N_Ge at a Ge dangling-bond site backed by three Ge atoms near the Ge(001)/GeO₂ interface, 1.5 Å into the Ge from interface 2 / TASK (remark: one site in one model; the same calculation in HSE06 missed its lab check) / ε(0/-1) − E_VBM, Ge: 0.72 eV